Calculated properties

compound & space group & system & method & remark & defect formation enthalpy ΔH$_{f}$ [eV] \\
\hline
rhombohedral Li$_{4}$Mg$_{2}$PbSn & R$\bar{3}$m & neutral v$_{Sn}$ defect, 32-atom cell, μ$_{i}$ = μ$_{i}$(pure element) & MS2 & doubtful: it includes the strain energy of another functional's geometry & 2.11 \\
wurtzite AlAs & P63mc & neutral H interstitial, 36-atom cell, As-rich & MS2 & doubtful: it includes the strain energy of another functional's geometry & 1.94 \\
W3MoS7Se & P3m1 & neutral S vacancy (site 4 of 7), 48-atom cell, from the pure elements & PBE+D3(BJ) & - & 3.55 \\
W3MoSSe7 & P3m1 & neutral Se-on-W antisite (site 2 of 3), 36-atom cell, from the pure elements & PET-OMat-S+D3(BJ) (machine-learned potential) & - & 4.67 \\
orthorhombic NbP$_{2}$Ta & Imm2 & neutral v$_{Ta}$ defect, 36-atom cell, μ$_{i}$ = μ$_{i}$(pure element) & PBE & doubtful & 4.30 \\
monoclinic C$_{3}$Si$_{7}$ & Cm & neutral v$_{Si}$ defect (site 7 of 7), 30-atom host supercell, Si-rich regime & PBE+D3 & doubtful: it includes the strain energy of another functional's geometry & -0.91 \\
cubic Nb & Im$\bar{3}$m & neutral N$_{i}$ defect, 32-atom cell, μ$_{i}$ = μ$_{i}$(pure element) & PET-OMAD-S (machine-learned potential) & - & -2.53 \\
InAlO3 & Cm & neutral In-on-Al antisite (6-fold site), 30-atom cell, from the pure elements & r²SCAN & - & 3.67 \\
Al2S3 & R-3c & neutral F interstitial, 30-atom cell, Al-rich & PBEsol & - & -0.45 \\
tetragonal C$_{3}$NbTaTi & I4mm & neutral Ti$_{Nb}$ defect, 30-atom cell, μ$_{i}$ = μ$_{i}$(pure element) & r²SCAN & - & -0.82 \\
trigonal PdPtSi & P31m & neutral v$_{Pd}$ defect, 27-atom cell, μ$_{i}$ = μ$_{i}$(pure element) & r²SCAN & doubtful: it includes the strain energy of another functional's geometry & 1.25 \\
tetragonal Ge$_{5}$N$_{8}$Si & I$\bar{4}$ & neutral v$_{Ge}$ defect (site 2 of 2), 28-atom cell, μ$_{i}$ = μ$_{i}$(pure element) & PBE & - & 7.59 \\
trigonal Se$_{7}$TeW$_{4}$ & P3m1 & neutral v$_{Se}$ defect (site 5 of 7), 36-atom cell, μ$_{i}$ = μ$_{i}$(pure element) & PET-OMat-S (machine-learned potential) & doubtful: it includes the strain energy of another functional's geometry & 2.79 \\
Na3PaF8 & I4/mmm & neutral Pa interstitial, 24-atom cell, from the pure elements & SevenNet-l3i5 (machine-learned potential) & - & 1.09 \\
LaB12Pb & P4/mmm & neutral B vacancy (site 1 of 3), 28-atom cell, from the pure elements & PBE & doubtful: it includes the strain energy of another functional's geometry & 3.35 \\
tetragonal AgOPTh & P4/nmm & neutral v$_{Th}$ defect, 32-atom cell, μ$_{i}$ = μ$_{i}$(pure element) & PBEsol & - & 7.56 \\